Computed values

With r2SCAN+rVV10, we obtain for non-crystalline 64HfO2-36SrO (mol%) (remark: a learned potential made the glass) an average Born effective charge of Hf of 4.59 e, an average Born effective charge of O of -2.35 e and an average Born effective charge of Sr of 2.55 e.

With r2SCAN+rVV10, we obtain for non-crystalline Ge26Te40Se34 (remark: a learned potential made the glass) a density of 4.84 g/cm3.